Calculated properties

* adsorbate-free Ru(0001) surface, ordered monolayer of the carboxylic acid C13H23F3O2 (R-COOH → RCOO* + ½ H2, R = 12,12,12-trifluorododecyl), 4.54 molecules per square nanometre, with 2 in the computational cell: optB88-vdW on rev-vdW-DF2 geometries (remark: not checked against measurements; noisy by about 0.05 eV) work function Φ of the uncoated substrate 5.32 eV
* an interstitial O2 molecule in amorphous In-Ga-Zn oxide (In:Ga:Zn = 1:2:1), at a site beside a void where it rests at charge 0 as a triplet O2 molecule, with O bonded to In at 2.59 Å, and O bonded to In at 2.45 Å, Fermi level at the conduction band minimum, against O2 gas: HSE06 (remark: a learned potential made the glass; not checked against measurements, and a related check on crystals missed; without dispersion; one site in one model) energy required to form the defect in charge state 0 0.74 eV, energy required to form the defect in charge state -2 -1.15 eV
* missing oxygen atom in amorphous In-Ga-Zn oxide with In, Ga and Zn in the atomic ratio 2:1:1, 171-atom supercell, sample 4: DD-PBE0 + transition-state theory with r2SCAN prefactors (remark: a learned potential made the glass; not checked against measurements; the highest saddle's energy is only estimated; corrected for the glass's own relaxation) log10 of the defect diffusion coefficient in cm²/s for charge state +2 at 100 °C -16.4, log10 of the defect diffusion coefficient in cm²/s for charge state +2 at 200 °C -13.3, log10 of the defect diffusion coefficient in cm²/s for charge state +2 at 300 °C -11.3, log10 of the defect diffusion coefficient in cm²/s for charge state +2 at 400 °C -9.9
* amorphous InGaZnO4 (cooled at 270 K/ps), O atom (bonded to 1 In, 1 Ga and 1 Zn at 1.82 to 2.11 Å), defect-free, quenched sample 7: r2SCAN (remark: such values missed their lab check; a learned potential made the glass) oxygen-17 quadrupolar coupling C_Q 3.94 MHz, asymmetry parameter of the nuclear quadrupole interaction 0.46
* a free-standing (101) film of 6 cation layers cut from tetragonal (P42/nmc) ZrO2, indexed on a 3.6 × 3.6 × 5.2 Å cell, bare, doped with 1 Ge for Zr per 45 Å² cell, dopants in the second cation layer: PBEsol on r2SCAN+rVV10 geometries (remark: the same calculation in r2SCAN+rVV10 missed its lab check) segregation energy from the film's middle (negative if favorable) -0.048 eV per Ge
* inverse spinel zinc orthostannate (P4122), Si_Zn defect, Wyckoff position 4c, coordinated by 4 O at an average distance of 1.99 Å: HSE06 + a hydrogenic model with r2SCAN's band mass (remark: the host's gap may be too narrow) (2+/+) level relative to the valence band maximum 3.22 eV, (2+/+) level's depth below the conduction band minimum 0.11 eV, (+/0) level relative to the valence band maximum 3.30 eV, donor ionization energy (+/0) 0.03 eV
* gas-phase reaction GaHEt2 → GaEt2 + H: a collision-limit estimate on CCSD(T)//PBE0-D3(BJ) (remark: not checked against measurements) upper bound on log10(k∞/s⁻¹) at 200 °C -21.1, upper bound on log10(k∞/s⁻¹) at 300 °C -14.5, upper bound on log10(k∞/s⁻¹) at 400 °C -9.9
* rutile germania (P42/mnm), Y_Ge defect: HSE06 (remark: this charge state isn't settled) closest yttrium–oxygen distance, charge state 0 2.04 Å, Y displacement from the ideal lattice site, charge state 0 0.30 Å, closest yttrium–oxygen distance, charge state -1 2.09 Å, Y displacement from the ideal lattice site, charge state -1 0.16 Å
* dissociative ionization of gas-phase WCl2Br3 by electron impact to give WClBr3⁺ + Cl + 2e⁻: PBE0-D3(BJ)//ωB97X-D3(BJ) (remark: not checked against measurements) thermochemical threshold at 0 K 10.57 eV
* diamond (carbon), B_i defect, defect charge of -1: r2SCAN + T-matrix (remark: not checked against measurements) resonance frequency for phonon scattering 12 THz
* formation of the Sn(NH2)2⁺/F⁻ ion pair in electron collisions with free SnF(NH2)2 molecules: PBE0-D3(BJ)//ωB97X-D3(BJ) (remark: not checked against measurements) thermochemical threshold at 0 K 8.28 eV
* a-HfO2 slab with 6.7 surface OH per nm², reaction aniline → aniline* (which only swaps a proton with the surface), 1.19 nm² surface unit cell: rev-vdW-DF2//r2SCAN+rVV10 (remark: r2SCAN+rVV10 missed its lab check on barriers; one patch of a glass that a learned potential made; the saddle may be that of another motion; the step only swaps a proton, and leaves the molecule whole) activation energy E_a referenced to the adsorbed state 1.14 eV, E_TS − E(separated reactants) -0.05 eV